Cs3K2AgSb2 (R-3m)
functional: DFT (PBEsol)
lowest optical phonon at the zone centre (negative if imaginary): 34.50 cm⁻¹
mean electronic relative permittivity: 7.243
long-wavelength refractive index (mean over directions): 2.691

Na2MgZrSe4 (P2/m), +1% biaxial strain in the (010) plane
functional: r2SCAN meta-GGA
lowest optical phonon at the zone centre (negative if imaginary): 60.46 cm⁻¹

PdPtTa₂ (Cmmm), +0.5% equibiaxial strain in (001)
functional: optB88-vdW
lowest optical phonon at the zone centre (negative if imaginary): 60.73 cm⁻¹

ZnCdOS (P4/nmm)
functional: MACE-MPA-0 (machine-learned potential)
lowest optical phonon at the zone centre (negative if imaginary): 42.00 cm⁻¹

SnSrO₂ (Pmmn)
functional: DFT (PBEsol)
lowest optical phonon at the zone centre (negative if imaginary): 43.94 cm⁻¹

NiAs-type SnIr, at 1.5 GPa
functional: r2SCAN meta-GGA
lowest optical phonon at the zone centre (negative if imaginary): 104.9 cm⁻¹

HgZn₂PbSe₂Te₂ (Cm)
functional: r2SCAN meta-GGA
lowest optical phonon at the zone centre (negative if imaginary): 21.46 cm⁻¹
mean electronic relative permittivity: 8.894
long-wavelength refractive index (mean over directions): 2.982

D019 WCo3 (P63/mmc), -3% biaxial strain in the (0001) plane, other dimensions held
functional: PET-OMat-S (machine-learned potential)
lowest optical phonon at the zone centre (negative if imaginary): 119.1 cm⁻¹

TiCuZnGe (Pmmm)
functional: HSE06 hybrid DFT
lowest optical phonon at the zone centre (negative if imaginary): 124.2 cm⁻¹

ZrSiO₄ (zirconium(IV) silicate) (F4̄3m)
functional: r2SCAN meta-GGA
lowest optical phonon at the zone centre (negative if imaginary): 46.85 cm⁻¹

AgCuY₂Sr₂Se₆ (Amm2)
functional: r2SCAN meta-GGA
lowest optical phonon at the zone centre (negative if imaginary): 44.95 cm⁻¹

NbTiGe (I4/mmm), using the TiVGe cell parameters
functional: PET-OMat-S (machine-learned potential)
lowest optical phonon at the zone centre (negative if imaginary): 112.8 cm⁻¹

chalcopyrite magnesium germanium diphosphide, -1% equibiaxial strain in (100)
functional: HSE06 hybrid DFT
lowest optical phonon at the zone centre (negative if imaginary): 112.8 cm⁻¹

ordered BaIn₀.₅Ga₁.₅ (Cm)
functional: PET-OMat-S (machine-learned potential)
lowest optical phonon at the zone centre (negative if imaginary): 62.13 cm⁻¹

CdAg₂GeSe₂Te₂ (Fmm2)
functional: MACE-MPA-0 (machine-learned potential)
lowest optical phonon at the zone centre (negative if imaginary): 30.22 cm⁻¹

NiSnF6 (R-3), at 2.5 GPa
functional: r2SCAN meta-GGA
lowest optical phonon at the zone centre (negative if imaginary): 158.1 cm⁻¹